Simulation summary

We ran harmonic transition-state theory on optB88-vdW//rev-vdW-DF2 on the loss of one Cl atom from adsorbed RhCl(CO) to the Rh(100) surface, leaving Rh(CO)* and Cl* (remark: the same calculation in rev-vdW-DF2 missed its lab check on barriers) and found that its lg(k_fwd/s⁻¹) at 200 °C is 10.0, its lg(k_fwd/s⁻¹) at 300 °C is 10.4, its lg(k_fwd/s⁻¹) at 400 °C is 10.6 and its log10(k_rev/s⁻¹) at 300 °C, per site at unit coverages is 11.1.
When the ligand transfer O* + COCl2 → O-COCl* + Cl*, which hands Cl to a top Zr atom (originally bonded to 6 O) on pristine monoclinic ZrO2(-111) (1.33 nm² cell) is calculated with r2SCAN+rVV10 (remark: not checked against measurements; a lower path may exist), the activation energy from the adsorbed state is 0.18 eV, the TS energy relative to separated reactants is -0.70 eV, the Eb,rev is 2.24 eV and the effective activation energy Ea,eff (largest uphill climb from any state to a later one) is 0.18 eV.